Calculated properties

Crystal & Symmetry & Theory & Result \\
\hline
SrMgAu2Al2 & P-3m1 & r2SCAN & nearest neighbours (Au–Al) 2.58 Å; nearest neighbours (Mg–Al) 2.92 Å; nearest neighbours (Sr–Au) 3.48 Å \\
NbAlCa2O6 & C2/m & r2SCAN & mean Bader basin volume (Ca) 11.5 Å³; mean Bader basin volume (Al) 3.1 Å³; mean Bader basin volume (Nb) 8.6 Å³; mean Bader basin volume (O) 12.7 Å³ \\
MnRbP & P4/nmm & r2SCAN+rVV10 & net magnetic moment 0.0 μB per atom \\
GaCu3Ca2Sr2O9 & Ima2 & r2SCAN & states at the Fermi level per eV per atom of its element (Sr 4d) 0.006; states at the Fermi level per eV per atom of its element (Ca 3d) 0.005; states at the Fermi level per eV per atom of its element (Cu 3d) 0.42; states at the Fermi level per eV per atom of its element (Ga 4s) 0.002; states at the Fermi level per eV per atom of its element (Ga 4p) 0.004; states at the Fermi level per eV per atom of its element (O 2p) 0.14 \\
Al2CuTi & P4/mmm & r2SCAN & nearest neighbours (Cu–Al) 2.71 Å; nearest neighbours (Ti–Al) 2.71 Å \\
GaIr2Fe4Si & P-4m2 & r2SCAN & absorption of a small sphere in water (400 to 700 nm) 15 μm²/μm³; absorption of a small sphere in water (700 to 1350 nm) 5.5 μm²/μm³ \\
In2Ba6O & Fm-3m & r2SCAN & electrons per atom (filled shells, O 2p) 5.3; band centre from the Fermi level (filled shells, O 2p) -4.41 eV \\
AlRuNiY2 & Imm2 & r2SCAN & mean Bader basin volume (Y) 16.0 Å³; mean Bader basin volume (Ni) 22.4 Å³; mean Bader basin volume (Ru) 29.2 Å³; mean Bader basin volume (Al) 13.4 Å³ \\